ωB97M-V//r²SCAN+rVV10 gives the reaction C2H3O2* + H2 → AcOH + H* at a full inhibitor layer of acetic acid (bound by AcOH + OH* → C2H3O2* + H2O; 4.1 per nm²) on OH-terminated a-MoO3 (4.1 OH/nm²) as a model for molybdenum native oxide (1.46 nm² supercell) (remark: r2SCAN+rVV10 missed its lab check on layers' densities and losses; from a constrained structure, not a true saddle; one patch of a glass that a learned potential made; the reference surface relaxed to a lower form) an activation barrier (from the adsorbed state) of 1.33 eV and a transition-state energy (relative to the separated reactants) of 1.26 eV.